First-principles data

Calculations on the Mn-Mn pair (Mn on Mo's site) in Mo in Im3̄m (108-site cell, d = 4.48 Å (sites 4.46 Å apart), 2 host neighbours in common, FM-aligned moments) with r²SCAN yield a V_rel(pair) − ΣV_rel(isolated defects) of 0.0 Å3, a largest displacement among the host lattice atoms of 0.05 Å, a Bader charge on Mn of 0.26 e, a d_min(Mn-Mo) of 2.74 Å and an off-center displacement of Mn of 0.01 Å.